Calculated properties

[DFT (r2SCAN)] LiPN2 in I-42d, -1.5% biaxial strain in the (001) plane: calculated smallest valence-to-conduction band gap at the same k-point = 5.140 eV
[hybrid DFT (HSE06)] As1 Ga4 P2 Sb1 in Cm: calculated smallest valence-to-conduction band gap at the same k-point = 0.871 eV
[PET-MAD-S 1.6 (machine-learned potential)] Mg1 Te3 Zn2 in Cm, +2% uniaxial strain along [100]: average volume per atom = 30 Å^3/atom
[DFT (r2SCAN)] WO3 in Pm-3m: calculated smallest valence-to-conduction band gap at the same k-point = 2.034 eV; vs measured: WO3 (P21/c): smallest direct gap = 3.5 eV (direct optical gap, photoelectrochemical)